Formula, Symmetry, Case, Method, Result
Ag₂FePd₃, "P4/mmm, No. 123", -, BLYP, calculated band-gap energy 0.0 eV
HfN₂OTi, "I4mm, No. 107", "+1.6% (110) biaxial strain, out-of-plane dimension fixed", BLYP+U, static k value 30
ordered BeS₀.₅Te₀.₅, "I-42d, No. 122", +2.4% (001) biaxial strain, DFT-PBEsol, volume per atom 18 Å³ per atom
ordered Cs₁.₅Rb₀.₅NaSb, "P3m1, No. 156", -, SG4, lowest Γ-point phonon frequency excluding acoustic modes (imaginary reported as negative) 34.90 cm^-1
Hf₂Ir₆Pt₃Zr, "C2/m, No. 12", -1.5% (001) biaxial strain, DFT (r2SCAN), volume per atom 15 Å³ per atom
Ba₂S₂Se₂Zr, "I4/mmm, No. 139", -, PBEsol0, calculated band-gap energy 1.8 eV
RhW₃, "Immm, No. 71", -, DFT (r2SCAN), mass density 17.54 g/cm^3; average nearest-neighbour interatomic distance 2.664 angstrom; cell length a 3.272 angstrom; lattice parameter b 4.390 angstrom; c-axis lattice parameter 8.627 angstrom; mean Rh-site bond distance (CN = 14) 2.905 angstrom
AsGaInN, "P3m1, No. 156", -, DFT-PBEsol, modulus of rigidity (Hill average) 39.39 GPa; Hill-averaged Young's modulus 102.8 GPa; single-crystal elastic constant C11 140.8 GPa; single-crystal elastic constant C12 56.72 GPa; single-crystal elastic constant C13 57.49 GPa; single-crystal elastic constant C33 169.3 GPa
Rh₃Sb, "I4/mmm, No. 139", -, r2SCAN+rVV10, density of electronic states g(E) within roughly 0.2 eV on either side of the Fermi level 1.376 states/eV per atom; mean Fermi speed 2.424 10⁵ m/s
MoTaTiW, "P4mm, No. 99", -, DFT-PBEsol, lowest Γ-point phonon frequency excluding acoustic modes (imaginary reported as negative) 114.9 cm^-1; phonon resistivity ρph perpendicular to c at T = 300 K 14.15 μΩ·cm; phonon-limited resistivity along the c axis at 300 K 14.23 μΩ·cm; λ 0.776; mean free path of electrons at 300 K 4.241 nm
Ba₂CuNiO₄, "C2/m, No. 12", -2% (001) biaxial strain, optB88-vdW, magnetization M 0.1 μB per atom
SiTaZr, "I4/mmm, No. 139", -, hybrid DFT (HSE06), density of electronic states g(E) within roughly 0.4 eV on either side of the Fermi level 0.392 states/eV per atom; highest zone-center phonon frequency of the computed cell 360.1 cm^-1